{"formula": "Si(111), with one H on each top Si atom", "case": "etch step (*Si)3Si• + HBr(g) → (*Si)3SiBr + H(g) (the dangling bond taking Br from HBr), 1.15 nm² cell", "xc": "HSE06-D3(BJ)//r2SCAN+rVV10 with a ωB97M-V cluster correction", "remark": "r2SCAN+rVV10 missed its lab check on barriers; semilocal DFT tends to lower or remove radicals' barriers", "reaction barrier measured from the adsorbed initial state [eV]": 0.58, "relative TS energy (separated reactants = 0) [eV]": 0.44, "E_a,rev (from adsorbed products) [eV]": 0.28, "overall reaction barrier, taken as the greatest climb from any state to a later one on the energy profile including desorption [eV]": 0.58}
{"formula": "SiOCH-like methylated a-SiO2 (2.8 Si-CH3/nm², 1.4 OH/nm²) after MoF6 has reacted with surface O-H to give surface O-MoF5 and release HF", "case": "reaction MoF5* + H2 → MoHF4* + HF, 1.45 nm² supercell", "xc": "rev-vdW-DF2//r2SCAN+rVV10", "remark": "not checked against measurements; one patch of a glass that a learned potential made; the slab may have a lower form", "energy barrier with respect to the adsorbed state [eV]": 1.61, "E_TS − E(separated reactants) [eV]": 1.50, "reaction energy to the adsorbed products, relative to the separated reactants [eV]": 0.89, "ΔE_rxn (separated reactants → separated products) [eV]": 1.36, "energy of desorption of the volatile product [eV]": 0.47}
{"formula": "H-terminated Ge(111)", "case": "reaction Si3H8(g) + H* → Si2H5* + SiH4(g) (exchange with a surface group; the molecule's Si atom gives one of its own H atoms to the leaving group, and takes the surface's) at a surface Ge atom, 1.25 nm² surface cell", "xc": "HSE06-D3(BJ)//r2SCAN+rVV10", "remark": "not checked against measurements", "activation energy with respect to the adsorbed reactant [eV]": 1.65, "saddle-point energy relative to the separated reactants [eV]": 1.15, "E_a,rev (from adsorbed products) [eV]": 2.07, "energetic span of the reaction path, desorption included (largest rise from any state to a later one) [eV]": 1.65}
{"formula": "vitreous Ta2O5", "case": "reaction Ta-O + NH3 → Ta-NH2 + H-O of one molecule with one Ta-O bond, bond with the minimum transition-state energy among those sampled", "xc": "PBE0-D3(BJ) on r2SCAN+rVV10 geometries", "remark": "barely checked against measurements; a learned potential made the glass; probably about 0.2 eV too low, to judge by coupled cluster on molecules; the search is unsure in glasses with a metal; the attacked bond doesn't fully break; a higher saddle may lie on the way", "transition-state energy above the molecule's lowest state beside the bond [eV]": 0.82}
{"formula": "NH2/NH-terminated β-Si3N4(0001) (6.0 NH2/nm², 6.0 NH/nm²)", "case": "etch step (*N)2(*NH)GeF + HF(g) + H2O(g) → (*N)2GeF2···*NH2 + H2O(g) (HF adding across the Ge-N back bond (to *NH), with H2O as the proton's relay; Ge in place of the reacting Si atom), 1.50 nm² surface cell", "xc": "HSE06-D3(BJ)//r2SCAN+rVV10", "remark": "r2SCAN+rVV10 missed its lab check on barriers", "reaction barrier measured from the adsorbed initial state [eV]": 1.22, "relative TS energy (separated reactants = 0) [eV]": 0.04, "E_a,rev (from adsorbed products) [eV]": 0.62, "overall reaction barrier, taken as the greatest climb from any state to a later one on the energy profile including desorption [eV]": 1.22}
{"formula": "amorphous HfO2 with 6.7 OH per nm²", "case": "reaction triazole → C2H2N3* + H* (by N-H scission; triazole = 1,2,4-triazole), 1.19 nm² cell", "xc": "r2SCAN+rVV10", "remark": "this method missed its lab check on barriers; one patch of a glass that a learned potential made", "energy barrier with respect to the adsorbed state [eV]": 0.42, "E_TS − E(separated reactants) [eV]": -1.09}
{"formula": "amorphous HfF4", "case": "ligand transfer F* + AlCl(CH3)2 → Cl* + AlF(CH3)2, which hands Cl to a top Hf atom (originally bonded to 6 F), 1.39 nm² cell", "xc": "ωB97M-V//r2SCAN+rVV10", "remark": "r2SCAN+rVV10 missed its lab check on barriers; a barrierless path may exist; a ligand has nearly transferred in the adsorbed state; a lower path may exist; much of the barrier may be the way back from a partly reacted state; one site of one small amorphous model", "reaction barrier with respect to the adsorbed reactant [eV]": 0.97, "effective barrier including desorption, defined as the largest rise from any state to a later state [eV]": 1.78}
{"formula": "adsorbate-free Mo(110)", "case": "reaction TiCl2* → TiCl* + Cl* (further dissociation; following TiCl4 → TiCl3* + Cl* and then TiCl3* → TiCl2* + Cl*; the grafted Ti is bonded to four Mo of the surface), 1.12 nm² surface cell", "xc": "rev-vdW-DF2//r2SCAN+rVV10", "remark": "not checked against measurements", "E_act, measured from the start of the reaction coordinate [eV]": 0.39, "energy barrier of the reverse step [eV]": 0.00}
{"formula": "a-Al2O3 with an OH site density of 7.2 sites/nm²", "case": "reaction ZnEt2 → ZnEt* + Et* (ZnEt2 = diethylzinc), 1.11 nm² supercell", "xc": "rev-vdW-DF2//r2SCAN+rVV10", "remark": "r2SCAN+rVV10 missed its lab check on barriers; a higher saddle may lie on the way; a lower path may exist; one patch of a glass that a learned potential made; other bonds change too; the slab has a lower form", "energy barrier with respect to the adsorbed state [eV]": 1.30, "E_TS − E(separated reactants) [eV]": 0.45}
{"formula": "clean Si(001)-2x1 surface whose first and second atomic layers are Ge", "case": "reaction BH3(g) → BH2* + H* (dissociative adsorption) at the two atoms of one dimer (bare Ge and bare Ge), 2.36 nm² surface cell", "xc": "RPBE//r2SCAN+rVV10", "remark": "r2SCAN+rVV10 missed its lab check on barriers", "activation energy with respect to the adsorbed reactant [eV]": 0.20, "saddle-point energy relative to the separated reactants [eV]": -0.64, "energy barrier of the reverse step [eV]": 0.16}
{"formula": "bare TiN(100) surface", "case": "reaction AlMe2(OiPr) → AlMe2* + OiPr* (AlMe2(OiPr) = isopropoxodimethylaluminium), 1.16 nm² supercell", "xc": "rev-vdW-DF2//r2SCAN+rVV10", "remark": "r2SCAN+rVV10 missed its lab check on barriers", "energy barrier with respect to the adsorbed state [eV]": 1.98, "E_TS − E(separated reactants) [eV]": -0.46}
{"formula": "clean Si0.25Ge0.75(001)-(2×1) surface, pseudomorphically strained to Si (−3.0% strain)", "case": "reaction SiH3CH3(g) → SiH2CH3* + H* (dissociative adsorption) at the two atoms of one dimer (bare Si and bare Si), 2.36 nm² surface cell", "xc": "rev-vdW-DF2//r2SCAN+rVV10", "remark": "r2SCAN+rVV10 missed its lab check on barriers; one random arrangement of the alloy", "activation energy with respect to the adsorbed reactant [eV]": 0.39, "saddle-point energy relative to the separated reactants [eV]": -0.04, "energy barrier of the reverse step [eV]": 1.92, "E_a,overall (largest energy increase from any state to a later one) [eV]": 0.39}